Compound & System & Method & Remark & Energy of the transition state with respect to the separated reactants [eV] & Energy barrier with respect to the adsorbed state [eV] \\
\hline
a-HfO$_2$ with a surface OH coverage of 6.7 per nm² & reaction [C8H17O3P]H* + Hf(NMe2)4 → [C8H17O3P]Hf(NMe2)3* + HNMe2 (Hf(NMe2)4 = tetrakis(dimethylamido)hafnium) at a full inhibitor layer of octylphosphonic acid (bound by OctPO3H2 + OH* → PC8H17O3* + H* + H2O; 5.0 per nm²), less one molecule per cell,, 1.19 nm² cell & rev-vdW-DF2//r2SCAN+rVV10 & not checked against measurements; from a constrained structure, not a true saddle; one patch of a glass that a learned potential made; the reference layer relaxed to a lower form & 4.10 & 4.77 \\